Computed values

compound  space group  functional  result
LaMgCu2Zn2  P-3m1  r²SCAN  mean Bader charge (La) 1.48 e; mean Bader charge (Mg) 1.55 e; mean Bader charge (Cu) -0.90 e; mean Bader charge (Zn) -0.62 e
NiCo3Se4  P-43m  r²SCAN  quadrupole coupling size (Co) 65.6 MHz; highest NQR line (Co) 14.0 MHz; field gradient Vzz (Se) 7.52 ×10²¹ V/m²; field gradient's asymmetry (Se) 0.41
Ti4AlC2P  P-6m2  r²SCAN  permittivity at 633 nm (ε1) 4.7; permittivity at 633 nm (ε2) 18
NiMoO4  Cmcm  r²SCAN+U  elastic constant (C11) 205 GPa; elastic constant (C12) 57.6 GPa; elastic constant (C13) 52.2 GPa; elastic constant (C22) 116 GPa; elastic constant (C23) 37.7 GPa; elastic constant (C33) 100 GPa
LiCaPO4  P31c  HSE  calculated least direct gap 6.94 eV; calculated band gap with spin-orbit coupling 6.94 eV
GdErO2Br2  P4mm  r²SCAN+rVV10 shifted to the HSE06 gap  refractive index at long wavelengths 1.99; electronic permittivity 3.97; refractive index at 589 nm 2.03; birefringence at long wavelengths 0.089; birefringence at 589 nm 0.095; Abbe number 39
Mg2In8Sn  C2/m  r²SCAN  colour CIELAB (L*) 94; colour CIELAB (a*) 0.00; colour CIELAB (b*) 0.00; colour CIELAB (C*) 0.00
BaCo2V2O8  R-3  r²SCAN+U  nearest neighbours (V–O) 1.66 Å; nearest neighbours (Co–O) 2.07 Å; nearest neighbours (Ba–O) 2.96 Å